Simulation summary

r2SCAN meta-GGA predicts that La on Al's site next to interstitial H in α-Al2O3 (space group R-3c) (in its lowest form at each charge) (remark: not checked against measurements) has a V$_{rel}$ (q = -1, E$_{F}$ = VBM) of 23.9 Å^3, a relaxation volume for q = -1, E$_{F}$ at the CBM of 16.0 Å^3, a formation energy shift per percent of tensile biaxial (001) strain, q = -1, at E$_{F}$ = E$_{V}$ of -958 meV/%, a lowest slope of formation energy vs. tensile strain among defect orientations, uniaxial stress along [100], charge -1, Fermi level at the valence band maximum of -421 meV/% and a maximum strain derivative of the defect formation energy over orientations, uniaxial tension along [100], charge state -1, Fermi level at the VBM of -267 meV/%.